Calculated properties

[GGA-PBEsol] Ta2Se, neutral Ta vacancy (13-fold site) in a sheet, 54-atom cell: density of states within about 0.4 eV of the Fermi level = 0.535 states/eV per atom
[r2SCAN-L] CuZr4Mg (space group P4/mmm), neutral V_Cu center, 24-atom host supercell: density of states within about 0.4 eV of the Fermi level = 0.847 states/eV per atom
[HISS] AgPt4 (space group C2/m): density of states within about 0.4 eV of the Fermi level = 0.746 states/eV per atom
[r2SCAN+D3(BJ)] PtSTe (space group Pm): density of states within about 0.4 eV of the Fermi level = 0.301 states/eV per atom
[LDA] 6R-TaSe2 (space group R3m), Ba_Ta center (site 2 of 2), substitution level 1/8: density of states within about 0.4 eV of the Fermi level = 0.529 states/eV per atom
[HSEsol] PtCa2Ge3 (space group P6/mmm): density of states within about 0.4 eV of the Fermi level = 0.202 states/eV per atom
[BEEF-vdW] Ta4MoS10 (space group R3m), V substituting for Ta (site 4 of 4), 25% V: density of states within about 0.4 eV of the Fermi level = 0.472 states/eV per atom, spin polarisation near the Fermi level = -9.10 %, net spin moment of the cell = 0.913 μB, largest spin moment on one atom = 0.894 μB
[GGA-PBEsol] PtPd3Nb4Ge4 (space group Pm): density of states within about 0.4 eV of the Fermi level = 0.606 states/eV per atom, shear modulus (Hill average) = 70.31 GPa, Young's modulus (Hill average) = 189.0 GPa, highest zone-centre vibration of the computed cell = 275.6 cm⁻¹, energy of mixing from NbPtGe and NbPdGe in the Pnma structure = -3.166 meV/atom, Poisson's ratio (Hill average) = 0.344
[GGA-PBEsol] Al3Mo4 (space group I4/mmm), neutral V_Al center (next to 4 Al and 10 Mo), 35-atom host supercell: density of states within about 0.4 eV of the Fermi level = 0.584 states/eV per atom
[r²SCAN] Pd5Ir (space group Amm2): density of states within about 0.4 eV of the Fermi level = 1.693 states/eV per atom
[GGA-PBEsol] Al8Pt4WRu (space group C2/m): density of states within about 0.4 eV of the Fermi level = 0.489 states/eV per atom, energy of mixing from RuPt2Al4 and WPt2Al4 in the R-3m structure = 7.576 meV/atom
[HSE] B2 AlRu (space group Pm-3m), W_Ru center, substitution level 1/32: density of states within about 0.4 eV of the Fermi level = 0.535 states/eV per atom
[HSE] Y4GeBiSe2 (space group P2/m), neutral Se_i center, 32-atom host supercell: density of states within about 0.4 eV of the Fermi level = 0.233 states/eV per atom
[r2SCAN+D3(BJ)-ATM] Sc6RuP2 (space group P31m), neutral Ru-on-P antisite, 27-atom cell: density of states within about 0.4 eV of the Fermi level = 0.892 states/eV per atom
[r²SCAN] Ag3Au2 (space group I4/mmm), Cd_Ag center (next to 8 Ag and 4 Au), substitution level 1/15: density of states within about 0.4 eV of the Fermi level = 0.244 states/eV per atom
[GGA-PBEsol] Ir3Ti (space group P63/mmc), substitutional vanadium on the Ti site, substitution level 1/6: density of states within about 0.4 eV of the Fermi level = 0.814 states/eV per atom
[r²SCAN] NiZr6Cl15 (space group Im-3m): density of states within about 0.4 eV of the Fermi level = 0.357 states/eV per atom
[GGA-PBEsol] InCu3Ag (space group P-1): density of states within about 0.4 eV of the Fermi level = 0.300 states/eV per atom
[r2SCAN+rVV10] GaZn5Mn2 (space group Pbam), neutral V_Zn center (site 3 of 3), 32-atom host supercell: density of states within about 0.4 eV of the Fermi level = 0.406 states/eV per atom, spin polarisation near the Fermi level = -36.32 %, net spin moment of the cell = 25.63 μB, largest spin moment on one atom = 3.618 μB
[optB86b-vdW] Zr5C4O (space group C2/m): density of states within about 0.4 eV of the Fermi level = 0.302 states/eV per atom
[HSE03] Pd4BaB (space group Pnma), Au_Pd center (11-fold site), substitution level 1/16: density of states within about 0.4 eV of the Fermi level = 0.256 states/eV per atom
[GGA-PBEsol] In5MgSe8 (space group I-4m2), neutral V_In center (4-fold site), 28-atom host supercell: density of states within about 0.4 eV of the Fermi level = 0.549 states/eV per atom
[GGA-PBEsol] Bi3Pd12Zr (space group P4/mmm), neutral V_Pd center (site 1 of 5), 32-atom host supercell: density of states within about 0.4 eV of the Fermi level = 0.541 states/eV per atom
[r²SCAN] RuNbK2O6 (space group Fm-3m), neutral C_i center, 30-atom host supercell: density of states within about 0.4 eV of the Fermi level = 0.429 states/eV per atom
[GGA-PBEsol] GaCa3O (space group Pm-3m): density of states within about 0.4 eV of the Fermi level = 0.566 states/eV per atom
[HISS] Al2Rh2Ge (space group P-3m1): density of states within about 0.4 eV of the Fermi level = 0.306 states/eV per atom
[GGA-PBEsol] Ti2InN (space group R3m), neutral In vacancy, 28-atom cell: density of states within about 0.4 eV of the Fermi level = 0.630 states/eV per atom
[r2SCAN+rVV10] TaHfB4 (space group P6/mmm), Sc_Hf center, substitution level 1/4: density of states within about 0.4 eV of the Fermi level = 0.196 states/eV per atom
[vdW-DF2] MnP-type PtSi: density of states within about 0.4 eV of the Fermi level = 0.253 states/eV per atom
[GGA-PBEsol] Au2Cu3Pd3 (space group Cmmm): density of states within about 0.4 eV of the Fermi level = 0.553 states/eV per atom
[rVV10] Nb2PdS6 (space group C2/m), Cl_S center (site 1 of 3), 5.56% Cl-doped: density of states within about 0.4 eV of the Fermi level = 0.205 states/eV per atom
[r²SCAN] Au7Ag5 (space group C2/m), neutral Ag vacancy (next to 2 Ag and 10 Au), 36-atom cell: density of states within about 0.4 eV of the Fermi level = 0.252 states/eV per atom